Simulation summary

Hg2Zn3Te5 (space group I-4m2), (100) surface, 8.8 Å film
functional: LDA
remark: doubtful: it includes the strain energy of another functional's geometry
surface energy σ: 0.42 J m-2

monoclinic ordered Cs0.2K0.8H (space group C2/m)
functional: r2SCAN+SOC
mh* (harmonic average over directions): 1.671 m_e

tetragonal BaAg4Sb2(001) surface (space group P42/mnm), 11.2 Å thick
functional: r2SCAN+SOC
calculated VBM–CBM gap: 0.00 eV

orthorhombic WAs2(010) surface (space group Cmc21), 5.9 Å thick
functional: r2SCAN
calculated VBM–CBM gap: 0.00 eV